DFT results

amorphous Si<sub>3</sub>N<sub>4</sub> with 4.3×10¹⁴ cm⁻² NH<sub>2</sub> and 4.3×10¹⁴ cm⁻² NH, reaction [C6H5S]* + Ru(tmm)(CO)3 → [C6H5S]Ru(tmm)(CO)2* + CO (Ru(tmm)(CO)3 = tricarbonyl(trimethylenemethane)ruthenium) at a full inhibitor layer of benzenethiol (bound by PhSH + NH2* → C6H5S* + NH3; 3.4 per nm²), surface cell area 1.16 nm², p = 10 Pa by transition-state theory on rev-vdW-DF2//r2SCAN+rVV10 (remark: not checked against measurements; a higher saddle may lie on the way; an unconfirmed saddle; its edge-sharing tetrahedra may be unusually reactive; one patch of a glass that a learned potential made; the slab has a lower form; with estimated vibrations) -> log10 of the first-order rate constant for reaction of the adsorbed species, in s⁻¹, at 250 °C -17.0
HfO<sub>4</sub>Zr (space group Pc), substitutional La impurity at the Zr site (La<sub>Zr</sub>), polar orthorhombic phase, Hf and Zr in alternate (001) planes, charge +1, spin 1, about C1 symmetry, nucleus: Zr with 7 O at 2.02 to 2.28 Å, 6.76 Å from the atom with the most spin by DD-PBE0 on HSE06 geometries (remark: a lower, rearranged state exists; the defect's images may have set the spin's place; the isotropic part lacks core polarization) -> ⁹¹Zr anisotropic hyperfine coupling constant b (A∥ = a + 2b) -0.42 MHz
aqueous conversion of [TeO2(OH)2]²⁻ (seesaw, singlet) to [TeO3]²⁻ (trigonal pyramidal, singlet), reaction balanced with liquid water by LC-ωPBE-D3(BJ)/SMD//B3LYP-D4 with no outer waters (remark: not checked against measurements) -> standard-state Gibbs free energy change (25 °C) -15.5 kJ mol⁻¹
CH on Co(0001), surface cell area 0.85 nm² by RPBE//rev-vdW-DF2 (remark: not checked against measurements) -> E<sub>f</sub> per adsorbate at 1.2 nm⁻² (average, referenced to CH<sub>4</sub>(g) and H<sub>2</sub>(g)) 1.51 eV, E<sub>f</sub> per adsorbate at 4.7 nm⁻² (average, referenced to CH<sub>4</sub>(g) and H<sub>2</sub>(g)) 1.49 eV, E<sub>f</sub> per adsorbate at 7.1 nm⁻² (average, referenced to CH<sub>4</sub>(g) and H<sub>2</sub>(g)) 1.49 eV, E<sub>f</sub> per adsorbate at 10.6 nm⁻² (average, referenced to CH<sub>4</sub>(g) and H<sub>2</sub>(g)) 1.59 eV, E<sub>f</sub> per adsorbate at 14.1 nm⁻² (average, referenced to CH<sub>4</sub>(g) and H<sub>2</sub>(g)) 1.73 eV, E<sub>f</sub> per adsorbate at 16.5 nm⁻² (average, referenced to CH<sub>4</sub>(g) and H<sub>2</sub>(g)) 1.88 eV
methylated amorphous SiO<sub>2</sub> as a model for SiOCH, with 2.8 Si–CH<sub>3</sub> nm⁻² and 1.4 OH nm⁻², bis(ethylcyclopentadienyl)ruthenium adsorbed on a full inhibitor layer of (diethylamino)trimethylsilane (bound by SiMe3(NEt2) + H* → SiC3H9* + C4H11N; 0.7 per nm²), 1.45 nm² supercell by transition-state theory on optB88-vdW//r2SCAN+rVV10 (remark: not checked against measurements; one patch of a glass that a learned potential made; the slab may have a lower form; with estimated vibrations) -> activation energy for molecular desorption from the Arrhenius equation at 250 °C 0.97 eV, 150 °C rate constant for desorption as the intact molecule, as log10(k/s⁻¹) 6.6, 250 °C rate constant for desorption as the intact molecule, as log10(k/s⁻¹) 8.9, 350 °C rate constant for desorption as the intact molecule, as log10(k/s⁻¹) 10.4
A15 Mo<sub>3</sub>Si, relaxed using the r2SCAN functional by LAK + Boltzmann transport with a constant mean free path (remark: the same calculation in r2SCAN missed its lab check; the mean Hall coefficient's sign depends on the scattering that is assumed) -> normal Hall coefficient at 295 K (low field, negative for n-type conduction) -0.654 ×10⁻¹⁰ m³/C
reaction Mo(CH2CHCH2)Cp(CO)2* → Mo(CH2CHCH)Cp(CO)2* + H* on Mo(110) precovered with 1.1 (Cp) per nm², surface cell area 1.75 nm² by harmonic transition-state theory on optB88-vdW//rev-vdW-DF2 (remark: the same calculation in rev-vdW-DF2 missed its lab check on clean surfaces' barriers; it may split as it lands; may be too fast, as any rise to the separated fragments isn't counted) -> log10 of the forward rate constant in s⁻¹ at 200 °C 7.7, log10 of the forward rate constant in s⁻¹ at 300 °C 8.7, log10 of the forward rate constant in s⁻¹ at 400 °C 9.4
GaAs (F-43m) with Cd replacing 3.12% of the Ga atoms (6.9×10²⁰ cm⁻³), non-SOC calculation, ordered array of neutral impurities, host at its undoped r2SCAN lattice constants by LAK on r2SCAN geometries (remark: not checked against measurements) -> VBM shift upon doping, with host-core alignment 0.120 eV, fraction of spectral weight preserved at the valence band edge 93 %, proportion of the VBM wavefunction residing on Cd 3.3 %, E<sub>C</sub>(doped) − E<sub>C</sub>(undoped) with the host cores aligned 0.046 eV, fraction of spectral weight preserved at the conduction band edge 92 %, Cd contribution to the conduction band minimum 0.2 %
reaction in water with reactants H<sub>3</sub>PO<sub>4</sub> and SiF(OH)<sub>2</sub>(OSiF<sub>3</sub>) and products SiF<sub>3</sub>(OP(O)(OH)<sub>2</sub>) and SiF(OH)<sub>3</sub>, 1 M undissociated species in pure water, implicit solvent only by r2SCAN-D4/SMD//B3LYP-D4 (remark: checked against only a few measurements) -> free-energy change ΔG from reactants to products at 25 °C 20.7 kJ mol⁻¹
Al<sub>3</sub>Ti (space group I4/mmm), substitutional Ru impurity at the Ti site (Ru<sub>Ti</sub>), Δμ<sub>i</sub> ≤ 0 and vacancy E<sub>f</sub> ≥ 0 as the only bounds on the rich limits, no limits from other compounds by DFT (r2SCAN) (remark: not checked against measurements) -> E<sub>sol</sub>(Ru), Ti-rich, μ_Ru = E<sub>bulk</sub>(Ru) 0.05 eV, E<sub>sol</sub>(Ru), Al-rich, μ_Ru = E<sub>bulk</sub>(Ru) -1.69 eV
zinc-blende AlAs, substitutional O impurity at the As site (O<sub>As</sub>), q = -1, O relaxed off-site, no electron–phonon scattering by r2SCAN + T-matrix and Boltzmann transport (remark: this method missed its lab check on dopants that give free carriers; the defect's scattering is probably a little low) -> concentration of defects at which the phonon thermal conductivity at 300 K falls by 10% 2.7e+18 cm⁻³, concentration of defects at which the phonon thermal conductivity at 300 K falls by 50% 3.4e+19 cm⁻³
amorphous InGaZnO_x (In/Ga/Zn molar ratio 1/2/1), In atom (with a share of the trapped electrons; neighbours O at 2.09, 2.18, 2.24, 2.33 and 2.39 Å; nearest metal Ga at 2.59 Å; 1.96 Å from the defect) at an O vacancy (charge 0; the missing O was bonded to 1 In, 1 Ga and 1 Zn; nearest metals Ga at 1.6 Å, Zn at 1.8 Å, In at 2.0 Å, Zn at 3.4 Å and Ga at 3.5 Å) by HSE06 on r2SCAN geometries (remark: such values missed their lab check, which had only other elements; a learned potential made the glass) -> nuclear quadrupole interaction constant C_Q(¹¹⁵In) -279 MHz, electric field gradient asymmetry parameter 0.76
single-layer NbOBr<sub>2</sub> with the NbOI<sub>2</sub>-type structure, at -2% strain along the halogen-bridged axis with the other axis held, in a form with the cell's two metals shifted opposite ways, on the polar form's lattice by DFT (r2SCAN) (remark: not checked against measurements) -> energy referenced to the polar configuration 10.32 meV per 8-atom cell
non-crystalline TiO<sub>2</sub> with 4.1 surface OH groups per square nanometer, reaction O-H* + MoCl5 → O-MoCl4* + HCl at a full inhibitor layer of acetylacetone (enol) (bound by Hacac + OH* → C5H7O2* + H2O; 2.0 per nm²), surface cell area 1.46 nm², p = 10 Pa by transition-state theory on rev-vdW-DF2//r2SCAN+rVV10 (remark: not checked against measurements; one patch of a glass that a learned potential made; with estimated vibrations) -> Arrhenius parameter E<sub>a</sub> for the rate constant from the adsorbed state at 400 °C 0.28 eV, log10 of the first-order rate constant for reaction of the adsorbed species, in s⁻¹, at 400 °C 9.8, common logarithm of the rate coefficient for the reverse process (per second) at 400 °C 8.6, log10 γ (γ = reaction probability per collision) at 400 °C -2.3
oxygen vacancy (V_O) in amorphous indium gallium zinc oxide with In:Ga:Zn = 10:1:1, 177-atom supercell, sample 1, E<sub>F</sub> at the CBM, referenced to ½O<sub>2</sub> by DD-PBE0 (remark: a learned potential made the glass; not checked against measurements) -> site-minimum formation energy, charge +2 2.11 eV, site-minimum formation energy, charge 0 2.51 eV
IrGe (space group Pnma), r2SCAN structure, axes b < a < c by r2SCAN + SOC -> resistivity–mean free path product for transport along a, constant-λ approximation 18.6 ×10⁻¹⁶ Ω m², ρλ along the b axis at constant λ 8.17 ×10⁻¹⁶ Ω m², product of bulk resistivity and electron mean free path for current along c, with constant mean free path 13.1 ×10⁻¹⁶ Ω m², ρλ product (constant mean free path, from the direction-averaged conductivity) 11.9 ×10⁻¹⁶ Ω m²
bare (001) face of TiSi<sub>2</sub> in the C54 structure (Strukturbericht notation), reaction Hf(NMe2)4 → C8H23HfN4* + H* (by C-H scission; Hf(NMe2)4 = tetrakis(dimethylamido)hafnium) at a full inhibitor layer of butanal (bound by butanal → C4H7O* + H*; 3.8 per nm²), surface cell area 1.57 nm², p = 10 Pa by transition-state theory on optB88-vdW//r2SCAN+rVV10 (remark: not checked against measurements; a product has no bond to the surface, and might desorb; an unconfirmed saddle; the inhibitors move aside, over an unknown barrier; the slab has a lower form; with estimated vibrations) -> common logarithm of the rate coefficient for the reverse process (per second) at 250 °C 11.5
AlMe3 adsorbed on bare tetragonal W2N(001), of the β-Mo2N type, non-dissociative adsorption, θ = 0.68 nm⁻² by r2SCAN+rVV10 (remark: the surface is metastable, as it has a lower form) -> deformation energy of the surface 0.55 eV, E<sub>def</sub>(adsorbate) 4.07 eV, interaction energy between the distorted adsorbate and distorted surface -7.72 eV, nonlocal dispersion contribution to the adsorption energy -0.65 eV
the gas-phase dissociative ionization e⁻ + Si(vinyl)F2 → SiF2⁺ + C2H3 + 2 e⁻ by CCSD(T)//ωB97X-D3(BJ) (remark: not checked against measurements) -> thermodynamic threshold energy at 0 K 12.83 eV
AlCl3 adsorbed on hydroxylated wurtzite ZnO(0001), with 5.6 bridging OH per nm², coverage 0.92 per nm², intact by ωB97M-V//r2SCAN+rVV10 (remark: not checked against measurements; partly dissociated, with a bond stretched by over 18%; the slab has an unscreened polarization field; at best metastable, as a reacted form is lower in r2SCAN+rVV10; a bond of the surface opens) -> E(adsorbate/surface) − E(surface) − ½E(Al<sub>2</sub>Cl<sub>6</sub>) -3.27 eV
the gas-phase protolysis Ir(acac)(cod) + HCl → Ir(cod)Cl + Hacac, Hacac: acetylacetone (enol), acac: acetylacetonate, cod: 1,5-cyclooctadiene by PW6B95-D3(BJ)//ωB97X-D3(BJ) (remark: the same calculation in ωB97M-V missed its lab check on activation energies; the saddle lies below the separated products) -> activation enthalpy ΔH‡ at 298 K for the singlet pathway from isolated reactants 35.5 kJ mol⁻¹
amorphous HfO2 with 6.7 OH per nm², dimethylbis(methylcyclopentadienyl)hafnium adsorbed, 1.19 nm² cell by transition-state theory on HSE06-D3(BJ)//r2SCAN+rVV10 (remark: not checked against measurements; crowded by its periodic images; one patch of a glass that a learned potential made) -> activation energy for molecular desorption from the Arrhenius equation at 250 °C 1.60 eV, 150 °C rate constant for desorption as the intact molecule, as log10(k/s⁻¹) -1.0, 250 °C rate constant for desorption as the intact molecule, as log10(k/s⁻¹) 2.7, 350 °C rate constant for desorption as the intact molecule, as log10(k/s⁻¹) 5.1, 450 °C rate constant for desorption as the intact molecule, as log10(k/s⁻¹) 6.9
non-crystalline Al<sub>2</sub>O<sub>3</sub> with 7.2 surface OH groups per square nanometer, bis(ethylbenzene)molybdenum adsorbed on a full inhibitor layer of bis(dimethylamino)dimethylsilane (bound by SiMe2(NMe2)2 + H* → SiC4H12N* + C2H7N; 1.8 per nm²), less one molecule per cell,, 1.11 nm² supercell by HSE06-D3(BJ)//r2SCAN+rVV10 (remark: not checked against measurements; crowded by its periodic images; one patch of a glass that a learned potential made; the slab has a lower form) -> molecular adsorption energy, E(surface + molecule) − E(surface) − E(molecule) -1.43 eV
amorphous oxide of Ga and Zn in the atomic ratio 1:5, Ga atom (neighbours O at 1.82, 1.85 and 1.86 Å; nearest metal Ga at 2.90 Å; 2.0 Å from the defect) with the most spin in its sphere at an O vacancy (charge +1; the missing O was bonded to 2 Ga and 1 Zn; nearest metals Ga at 1.8 Å, Ga at 2.0 Å, Zn at 2.6 Å, Zn at 3.0 Å and Zn at 3.4 Å) by HSE06 on r2SCAN geometries (remark: a learned potential made the glass; this form is never the stable one in HSE06) -> s-projected atomic spin population (PAW sphere) 0.044 electrons, p-electron spin moment of the atom within its PAW sphere 0.075 electrons, local d spin magnetization in the PAW sphere 0.014 electrons
the reaction BHOH* → BH* + OH* on Ru(0001) by harmonic transition-state theory on optB88-vdW//rev-vdW-DF2 (remark: the same calculation in rev-vdW-DF2 missed its lab check on barriers) -> log10 of the reverse reaction rate per site in s⁻¹ at unit coverages and 300 °C 5.5
slab of Si<sub>0.5</sub>Ge<sub>0.5</sub>(100) with OH and H bonded to the Si and Ge atoms of each dimer, respectively, on alternating sides of the row, etch step (*Ge)2(*GeH)Si(OH) + HF(g) + H2O(g) → (*Ge)2(*GeH)SiF + H2O(g) + H2O(g) (HF replacing OH, with H2O as the proton's relay), Si site with initial bond lengths Si-O 1.66 Å and Si-Ge 2.39, 2.39, 2.46 Å, breaking the 1.66 Å bond, 1.22 nm² cell by r2SCAN+rVV10 (remark: one random arrangement of the alloy; the saddle covers only part of the step) -> Si-F distance at the transition state (a bond that the reaction forms) 1.73 Å, O-H distance at the transition state (a bond that the reaction forms, shorter of two) 0.99 Å, O-H distance at the transition state (a bond that the reaction forms, longer of two) 1.45 Å, scissile F–H bond length in the transition structure 1.78 Å, scissile O–H bond length in the transition structure 1.08 Å, scissile Si–O bond length in the transition structure 1.75 Å
dissociative electron attachment to gas-phase GaH<sub>3</sub>(C<sub>2</sub>H<sub>4</sub>) yielding GaH<sub>2</sub>(C<sub>2</sub>H<sub>4</sub>)⁻ + H by ωB97M-V//ωB97X-D3(BJ) (remark: not checked against measurements) -> thermodynamic threshold energy at 0 K 1.74 eV
gas-phase DI channel e⁻ + IrCl3Br → 2e⁻ + IrCl2Br⁺ + Cl by PBE0-D3(BJ)//ωB97X-D3(BJ) (remark: not checked against measurements; a ground state's spin is unsure) -> thermodynamic threshold energy at 0 K 11.66 eV
diamond cubic Si (space group Fd-3m), Te at a substitutional site next to a Si vacancy (Te<sub>Si</sub>–V<sub>Si</sub>), charge +1, spin 1/2, about Cs symmetry, nucleus: Si with 4 Si at 2.35 to 2.36 Å, 5.9 Å from the atom with the most spin by r2SCAN on HSE06 geometries (remark: the isotropic part lacks core polarization) -> A<sub>iso</sub>(²⁹Si) -11.7 MHz, axial component b of the ²⁹Si hyperfine tensor (A∥ = a + 2b) -1.88 MHz
an antiparallel bilayer of SnS2 on ZrS2 in AbC BaC stacking, sites lettered from the bottom, anions in capitals, strained to a common lattice by rev-vdW-DF2 (remark: not checked against measurements) -> potential step ΔV (upper minus lower vacuum) -50.2 mV, in-plane rigid-layer mode frequency 15.3 cm⁻¹, rigid-layer breathing mode frequency 35.7 cm⁻¹
NTi (space group Fm-3m), under uniaxial compression along [110], all other stress components relaxed by DFT (r2SCAN) -> interatomic distance of the most elongated Ti-N neighbor pair at 10% strain in compression 2.137 Å, interatomic distance of the most elongated Ti-N neighbor pair at 12% strain in compression 2.136 Å, interatomic distance of the most elongated Ti-N neighbor pair at 14% strain in compression 2.134 Å, interatomic distance of the most elongated Ti-N neighbor pair at 16% strain in compression 2.132 Å, interatomic distance of the most elongated Ti-N neighbor pair at 18% strain in compression 2.124 Å
reaction IrH(CO)4(g) + 9/2 H2O2(g) → Ir(s) + 4 CO2(g) + 5 H2O(g) by ωB97M(2) with measured sublimation enthalpies (remark: the same calculation in ωB97M-V missed its lab check) -> ΔH(298 K) of reaction -15.72 eV